First-principles data

Ga2Ag2Se3Te in P3m1 by PBE+D3(BJ) => heat of formation 0.0 eV per atom
niobium vanadium oxide (Nb3VO8) in P2/m by DFT-PBE => length of lattice vector a 4.830 Å, cell length b 2.985 Å, c-axis length 9.673 Å, crystallographic density Dx 5.450 g cm⁻³, ⟨dNN⟩ 1.993 Å, β (conventional cell) 90.24 °